We ran r²SCAN on Ir1 Ta2 Ti1 (#40) and found that its 3d orbital population per Ti atom (occupied states) is 2.9, its occupied Ti 3d band center relative to the Fermi level is -1.63 eV, its 5d orbital population per Ta atom (occupied states) is 4.1, its occupied Ta 5d band center relative to the Fermi level is -2.29 eV, its 5d orbital population per Ir atom (occupied states) is 7.8 and its occupied Ir 5d band center relative to the Fermi level is -3.48 eV.

We ran r²SCAN on Li4TlSbO6 (C2) and found that its 5p orbital population per Sb atom (occupied states) is 1.1, its mean energy of the filled antimony 5p states measured from the valence band edge is -4.03 eV, its 2p orbital population per O atom (occupied states) is 5.1 and its mean energy of the filled oxygen 2p states measured from the valence band edge is -1.92 eV.

When Ga1 Mn1 Se3 (#36) is calculated with r2SCAN+rVV10, the 3d orbital population per Mn atom (occupied states) is 5.3, the occupied Mn 3d band center relative to the Fermi level is -3.66 eV, the 4s orbital population per Ga atom (occupied states) is 1.0, the occupied Ga 4s band center relative to the Fermi level is -7.81 eV, the 4p orbital population per Ga atom (occupied states) is 1.8 and the 4p orbital population per Se atom (occupied states) is 4.6.

We ran r²SCAN on Ba3CoC4 (C2/m) and found that its 5p orbital population per Ba atom (occupied states) is 6.0, its occupied Ba 5p band center relative to the Fermi level is -14.06 eV, its 3d orbital population per Co atom (occupied states) is 7.9, its occupied Co 3d band center relative to the Fermi level is -1.76 eV, its 2p orbital population per C atom (occupied states) is 3.5 and its occupied C 2p band center relative to the Fermi level is -4.54 eV.